Within r2SCAN+rVV10, a C atom (in C3H7Si; bonded to 2 H, C and Si) of reacted Si(nPr)Cl3 (split into C3H7Si (on W) and 3 × Cl (on W)) on pristine W(110) (adsorbate coverage of 0.88 per nm²) (remark: other products may be lower) is found to have a shortest bond length C-H of 1.09 Å, a longest bond length C-H of 1.10 Å, a bond length C-C of 1.53 Å, a bond length C-Si of 1.89 Å and a height above the adsorbate-free surface's top heavy atom of 3.7 Å. A C atom (bonded to 3 H and N, and to Rh of the surface) of intact adsorbed Ta(NMe2)5 on pristine Rh(111) (adsorbate coverage of 1.01 per nm²) was studied in r2SCAN+rVV10 (remark: at best metastable, as a reacted form is lower), where its shortest bond length C-H equals 1.10 Å, its longest bond length C-H equals 1.12 Å, its bond length C-N equals 1.46 Å, its bond length C-Rh (to the surface) equals 2.45 Å and its height above the adsorbate-free surface's top heavy atom equals 2.3 Å. A C atom (in C2H6N; bonded to 3 H and N, and to La of the surface) of the adsorbed product of the step SiMe3(NMe2) → SiMe3* + NMe2* on pristine hexagonal La$_{2}$O$_{3}$(0001) (adsorbate coverage of 0.83 per nm²) was studied in r2SCAN+rVV10 (remark: the product may have lower forms), where its shortest bond length C-H equals 1.10 Å, its longest bond length C-H equals 1.12 Å, its bond length C-N equals 1.45 Å, its bond length C-La (to the surface) equals 3.08 Å and its height above the adsorbate-free surface's top heavy atom equals 1.8 Å. Within r2SCAN+rVV10, a C atom (bonded to 3 H and N; C-N 1.45 Å; one of 7 alike) of intact adsorbed Hf(NMe2)4 on clean m-ZrO$_{2}$(-111) (adsorbate coverage of 0.75 per nm²) is found to have a shortest bond length C-H of 1.09 Å, a longest bond length C-H of 1.10 Å and a height above the adsorbate-free surface's top heavy atom of 4.0 Å. Within r2SCAN+rVV10, a C atom (bonded to 3 H and N; C-N 1.45 Å; one of 4 alike) of intact adsorbed ZrCp(NMe2)3 on Ir(111) surface with a 1/4 ML (2×2) oxygen overlayer in fcc hollow sites (adsorbate coverage of 0.98 per nm²) is found to have a shortest bond length C-H of 1.09 Å, a longest bond length C-H of 1.10 Å and a height above the adsorbate-free surface's top heavy atom of 5.2 Å. Within r2SCAN+rVV10, a C atom (bonded to 3 H and C) of intact adsorbed BuNH2 on (-111)-oriented monoclinic HfO$_{2}$ after surface hydroxylation (2.3 × 10¹⁴ terminal and 2.3 × 10¹⁴ bridging OH groups/cm²) (adsorbate coverage of 0.76 per nm²) is found to have a shortest bond length C-H of 1.09 Å, a longest bond length C-H of 1.10 Å, a bond length C-C of 1.52 Å and a height above the adsorbate-free surface's top heavy atom of 2.4 Å. A C atom (in C11H24N3Zr; bonded to 3 H and N; one of 6 alike) of reacted ZrCp(NMe2)3 (turned into C11H24N3Zr (with H from the slab, on Ga and O)) on amorphous InGaZnO$_{4}$ surface at a coverage of 6.9 OH per nm² (adsorbate coverage of 0.86 per nm²) was studied in r2SCAN+rVV10 (remark: one small patch, and a learned potential made the glass; the surface is metastable, as it has a lower form; other products may be lower), where its shortest bond length C-H equals 1.09 Å, its longest bond length C-H equals 1.10 Å, its bond length C-N equals 1.48 Å and its height above the adsorbate-free surface's top heavy atom equals 1.8 Å. Within r2SCAN+rVV10, a C atom (bonded to 3 H and N; one of 4 alike) of intact adsorbed SiMe2(NMe2)2 on pristine Co(0001) (adsorbate coverage of 1.19 per nm²) is found to have a shortest bond length C-H of 1.09 Å, a longest bond length C-H of 1.10 Å, a bond length C-N of 1.48 Å and a height above the adsorbate-free surface's top heavy atom of 2.9 Å. Within r2SCAN+rVV10, a C atom (in C6H18HfN3; bonded to 3 H and N; one of 6 alike) of the adsorbed product of the step S-H* + Hf(NMe2)4 → S-Hf(NMe2)3* + HNMe2 on zinc-blende ZnS(110), with one H2S for each top Zn, a third of them split into SH and H (adsorbate coverage of 0.82 per nm²) (remark: the surface is metastable, as it has a lower form; the product may have lower forms) is found to have a shortest bond length C-H of 1.09 Å, a longest bond length C-H of 1.10 Å, a bond length C-N of 1.44 Å and a height above the adsorbate-free surface's top heavy atom of 3.6 Å. A C atom (bonded to 3 H and N; one of 8 alike) of intact adsorbed Zr(NMe2)4 on 0.5 ML O(3-fold hollow)/Mo(110)-(2×1) (adsorbate coverage of 0.89 per nm²) was studied in r2SCAN+rVV10 (remark: partly dissociated, with a bond stretched by over 18%), where its shortest bond length C-H equals 1.09 Å, its longest bond length C-H equals 1.10 Å, its bond length C-N equals 1.48 Å and its height above the adsorbate-free surface's top heavy atom equals 1.9 Å. Within r2SCAN+rVV10, a C atom (in C2H6N; bonded to 3 H and N; one of 2 alike) of the adsorbed product of the step HfCp(NMe2)3 → Hf(C5H5)(NMe2)2* + NMe2* on bare Si(100), with buckled dimers (p(2×2)) (coverage 0.85 per nm²) (remark: the product may have lower forms) is found to have a shortest bond length C-H of 1.09 Å, a longest bond length C-H of 1.10 Å, a bond length C-N of 1.46 Å and a height above the adsorbate-free surface's top heavy atom of 2.5 Å. Within r2SCAN+rVV10, a C atom (in CH3; bonded to 3 H, and to 3 Ru of the surface; one of 2 alike) of reacted AlMe3 (split into CH3Al (on Ru) and 2 × CH3 (on Ru)) on pristine Ru(0001) (adsorbate coverage of 0.99 per nm²) (remark: other products may be lower) is found to have a shortest bond length C-H of 1.11 Å, a longest bond length C-H of 1.12 Å, a shortest bond length C-Ru (to the surface) of 2.28 Å, a longest bond length C-Ru (to the surface) of 2.30 Å and a height above the adsorbate-free surface's top heavy atom of 1.7 Å. Within r2SCAN+rVV10, a C atom (in C3H7O2; bonded to 2 H and 2 C) of reacted EtCOOH (turned into C3H7O2 (with H from the slab, on Si)) on Si0.5Ge0.5(100)-(2×1), with one H on each dimer atom (coverage 0.82 per nm²) (remark: one random arrangement of the alloy; other products may be lower) is found to have a shortest bond length C-H of 1.09 Å, a longest bond length C-H of 1.10 Å, a shortest bond length C-C of 1.51 Å, a longest bond length C-C of 1.52 Å and a height above the adsorbate-free surface's top heavy atom of 3.3 Å. Within r2SCAN+rVV10, a C atom (bonded to 3 H and N; one of 4 alike) of intact adsorbed SiMe2(NMe2)2 on structurally distorted (100)-oriented cubic TaN with a bare surface (adsorbate coverage of 0.65 per nm²) (remark: the thin slab distorts; the surface is metastable, as it has a lower form; partly dissociated, with a bond stretched by over 18%) is found to have a shortest bond length C-H of 1.09 Å, a longest bond length C-H of 1.10 Å, a bond length C-N of 1.47 Å and a height above the adsorbate-free surface's top heavy atom of 2.3 Å. A C atom (in C3H9Si; bonded to 3 H and Si, and to Ti of the surface) of reacted SiMe3Cl (split into C3H9Si (on N and Ti) and Cl (on Ti)) on clean (100) surface of TiN (adsorbate coverage of 0.86 per nm²) was studied in r2SCAN+rVV10 (remark: other products may be lower), where its shortest bond length C-H equals 1.09 Å, its longest bond length C-H equals 1.10 Å, its bond length C-Si equals 1.89 Å, its bond length C-Ti (to the surface) equals 2.75 Å and its height above the adsorbate-free surface's top heavy atom equals 2.6 Å. A C atom (bonded to 2 H and 2 C) of intact adsorbed CpH on bare Cu(111) (coverage 1.14 per nm²) was studied in r2SCAN+rVV10, where its shortest bond length C-H equals 1.10 Å, its longest bond length C-H equals 1.11 Å, its bond length C-C equals 1.51 Å and its height above the adsorbate-free surface's top heavy atom equals 2.6 Å.